Calculated properties

PET-OMat-S (machine-learned potential) gives CaTiPt2Ge (I-4m2) a formation energy of -0.8 eV/atom.